According to r2SCAN+rVV10, Na3CaY3Te7 (space group R3m) has a mass that the first step gives off as Te of 15.1 %.